Computed values

Task: estimate the PBEsol ΔSCF on r2SCAN+rVV10 geometries result for a surface Co atom (bonded to 7 Si, and to Mo of the adsorbate; 0.7 Å below the adsorbate-free surface's top heavy atom) beside intact adsorbed MoCl5 on bare CoSi2(111), ending in a Si-Co-Si trilayer (coverage 0.91 per nm²) (remark: its lab check passed, but had no case like this; at best metastable, as a reacted form is lower).
Answer: core-level Co 2p3/2 binding-energy shift (relative to the substrate's own line) 0.02 eV

Task: estimate the RPBE ΔSCF on r2SCAN+rVV10 geometries result for a surface Co atom (bonded to 9 Co, and to C of the adsorbate; 0.1 Å above the adsorbate-free surface's top heavy atom; one of 3 alike) beside the adsorbed product of the step GaMe3 → GaMe2* + Me* on pristine cobalt (0001) substrate (surface coverage 1.19 nm⁻²) (remark: its lab check passed, but had no case like this; the product may have lower forms; about the mean of a spin-split line).
Answer: core-level Co 2p3/2 binding-energy shift (relative to the substrate's own line) -0.13 eV

Task: estimate the r2SCAN ΔSCF on r2SCAN+rVV10 geometries result for a Co atom (bonded to 5 C, and to Si of the surface; one of 2 alike) of intact adsorbed dicobalt hexacarbonyl tert-butylacetylene on bare C54-phase TiSi2(001) (surface coverage 0.64 nm⁻²) (remark: not checked against measurements; the thin slab distorts; the surface is metastable, as it has a lower form; partly dissociated, with a bond stretched by over 18%; less sure for a transition metal in a compound).
Answer: core-level Co 2p3/2 binding-energy shift (relative to Co bonded to 5 C and Co in gaseous CCTBA, after adding the adsorbate-free surface's work function) -3.86 eV, initial-state part of the Co 2p3/2 shift (relative to Co bonded to 5 C and Co in gaseous CCTBA, after adding the adsorbate-free surface's work function) -1.43 eV and final-state (screening) part of the Co 2p3/2 shift (relative to Co bonded to 5 C and Co in gaseous CCTBA, after adding the adsorbate-free surface's work function) -2.43 eV

Q: What does PBEsol ΔSCF on r2SCAN+rVV10 geometries give for a Co atom (bonded to 7 C) of intact adsorbed CoCp(CO)2 on monoclinic HfO2(-111) fluorinated to 18.3 F atoms/nm² (surface coverage 0.76 nm⁻²) (remark: not checked against measurements; the surface is metastable, as it has a lower form; a bond of the surface opens; less sure for a transition metal in a compound)?
A: The core-level Co 2p3/2 binding-energy shift (relative to Co bonded to 7 C in gaseous CoCp(CO)2) is 0.36 eV.

Q: What does PBEsol ΔSCF on r2SCAN+rVV10 geometries give for a Co atom (bonded to 4 C, and to Ir of the surface) of intact adsorbed dicobalt hexacarbonyl tert-butylacetylene on pristine iridium (111) substrate (surface coverage 0.63 nm⁻²) (remark: not checked against measurements; partly dissociated, with a bond stretched by over 18%; at best metastable, as a reacted form is lower; less sure for a transition metal in a compound)?
A: The core-level Co 2p3/2 binding-energy shift (relative to Co bonded to 5 C and Co in gaseous CCTBA, after adding the adsorbate-free surface's work function) is -2.41 eV.

Q: What does RPBE ΔSCF on r2SCAN+rVV10 geometries give for a Co atom (bonded to N and 3 C, and to 3 Ru of the surface) of intact adsorbed Co(CO)3(NO) on Ru(0001), with a quarter layer of O in hcp hollows (2×2) (coverage 0.99 per nm²) (remark: not checked against measurements; less sure for a transition metal in a compound)?
A: The core-level Co 2p3/2 binding-energy shift (relative to Co bonded to N and 3 C in gaseous Co(CO)3(NO), after adding the adsorbate-free surface's work function) is -2.69 eV.

Q: What does r2SCAN ΔSCF on r2SCAN+rVV10 geometries give for a Co atom (bonded to 7 C, and to Ge of the surface) of intact adsorbed CoCp(CO)2 on bare Ge(100) in the p(2×2) buckled-dimer reconstruction (surface coverage 0.78 nm⁻²) (remark: not checked against measurements; less sure, as electrons probably drifted into a level that the hole pulls down; less sure for a transition metal in a compound)?
A: The core-level Co 2p3/2 binding-energy shift (relative to Co bonded to 7 C in gaseous CoCp(CO)2) is -0.39 eV and the final-state (screening) part of the Co 2p3/2 shift (relative to Co bonded to 7 C in gaseous CoCp(CO)2) is -2.46 eV.